Simulation summary

When Fr2PdP [Amm2] is calculated with r²SCAN+rVV10, the D(E_F) with spin-orbit interaction is 0.38 per eV per atom.

We ran r²SCAN on LaNb2Ge2 [I4/mmm] and found that its rigidity modulus is 52.1 GPa, its Young's modulus of elasticity is 136 GPa, its Poisson's ratio σ is 0.31, its ρ is 7.47 g cm⁻³, its bulk modulus B is 118 GPa and its universal anisotropy factor A_U is 5.4.

When Y2Mg3 [P4/mmm] is calculated with r²SCAN, the magnetization M is 0.00 Bohr magnetons per atom.

We ran r²SCAN on Li3Sc3TcO8 [R-3m] and found that its ΔH_f is -2.88 eV atom⁻¹.

We ran r²SCAN+rVV10 on AgPSe3 [P2_1/c] and found that its ΔH_f is -0.06 eV atom⁻¹.

We ran HSE on CsLu(BH4)4 [I41/a] and found that its calculated band-gap energy is 7.64 eV.

When Tm2SiO5 [P21/c] is calculated with r²SCAN shifted to the HSE06 gap, the refractive index n (λ → ∞) is 1.81, the optical dielectric constant is 3.27, the refractive index n (λ = 589 nm) is 1.83, the long-wavelength birefringence is 0.019, the Δn(589 nm) is 0.021 and the V_d is 62.

We ran r²SCAN on Sc6NiRu2 [Fmmm] and found that its ⟨V_Bader⟩(Sc) is 14.3 Å³, its ⟨V_Bader⟩(Ni) is 26.7 Å³ and its ⟨V_Bader⟩(Ru) is 32.1 Å³.

When CuMn2(AsO4)2 [P-1] is calculated with r²SCAN+U, the 45 component of the elastic stiffness tensor in Voigt notation is -3.3 GPa, the 46 component of the elastic stiffness tensor in Voigt notation is 6.9 GPa and the 56 component of the elastic stiffness tensor in Voigt notation is -5.6 GPa.

We ran r²SCAN on Sc2Zr2BiSb [I4mm] and found that its mean imaginary dielectric constant ε₂ due to interband transitions at wavelengths of 800 to 2500 nm is 29.

When La2OSeCl2 [Pmc21] is calculated with r²SCAN shifted to the HSE06 gap, the refractive index at 589 nm for light polarized along a is 2.27, the refractive index n_b at 589 nm is 2.22 and the c-axis refractive index at 589 nm is 2.35.

We ran r²SCAN+U+rVV10 on RbVBrCl4 [C2/m] and found that its ΔH_f is -1.44 eV atom⁻¹.

When BaAg3As2 [C2/m] is calculated with HSE, the calculated band-gap energy is 0.00 eV.

When Hf2TiRu3 [P4/mmm] is calculated with r²SCAN, the ⟨V_Bader⟩(Hf) is 12.6 Å³, the ⟨V_Bader⟩(Ti) is 9.5 Å³ and the ⟨V_Bader⟩(Ru) is 20.5 Å³.

When LaIn3 [P6_3/mmc] is calculated with r²SCAN, the optical dielectric constant (real part, 633 nm) is -18 and the imaginary dielectric function ε_2(633 nm) is 23.

We ran r²SCAN on Ra6Ru3O12Cl2 [P-3m1] and found that its magnetization M is 0.00 Bohr magnetons per atom.

When TlMoF6 [C2/m] is calculated with r²SCAN+U, the calculated minimum direct band gap is 1.55 eV and the calculated band-gap energy (incl. SOC) is 1.50 eV.

We ran r²SCAN+rVV10 on the 57Fe Mössbauer effect in C4H12FeN10S4 [P-1] and found that its Fe Mössbauer isomer shift with respect to α-iron is 0.43 mm/s, its iron quadrupole splitting Δ is 0.92 mm/s, its electric field gradient (EFG) V_zz at iron nuclei is 5.09 ×10²¹ V/m² and its asymmetry parameter of the electric field gradient at Fe is 0.73.

When CaRh2GaP [I4mm] is calculated with r²SCAN, the ⟨V_Bader⟩(Ca) is 13.1 Å³, the ⟨V_Bader⟩(Rh) is 18.8 Å³, the ⟨V_Bader⟩(Ga) is 16.1 Å³ and the ⟨V_Bader⟩(P) is 17.6 Å³.

We ran r²SCAN+rVV10 on Y6GaTe3Se2 [C2/m] and found that its electron occupation of the 5s subshell per tellurium atom is 1.6, its occupied Te 5s band center relative to the Fermi level is -12.61 eV, its electron occupation of the 5p subshell per tellurium atom is 4.6, its occupied Te 5p band center relative to the Fermi level is -4.22 eV, its electron occupation of the 4p subshell per selenium atom is 4.6 and its occupied Se 4p band center relative to the Fermi level is -5.05 eV.

When Ca3V2Cu2P4 [P-3m1] is calculated with r²SCAN, the Ca 3d projected DOS at the Fermi level (states/eV per Ca atom) is 0.18, the V 3d projected DOS at the Fermi level (states/eV per V atom) is 1.01, the Cu 3d projected DOS at the Fermi level (states/eV per Cu atom) is 0.068 and the P 3p projected DOS at the Fermi level (states/eV per P atom) is 0.11.

We ran r²SCAN on Sr6In2N [Fm-3m] and found that its volume scaling exponent of the magnetic moment is 0.16 and its bulk modulus B is 26.3 GPa.

We ran r²SCAN+U on EuCrO3 [Pnma] and found that its electron occupation of the 2p subshell per oxygen atom is 4.9 and its occupied O 2p band center relative to the Fermi level is -3.37 eV.

We ran r²SCAN+rVV10 on KSrHgI5 [C2/c] and found that its nearest-neighbour bond length d(Hg–I) is 2.80 angstrom, its nearest-neighbour bond length d(Sr–I) is 3.15 angstrom and its nearest-neighbour bond length d(K–I) is 3.47 angstrom.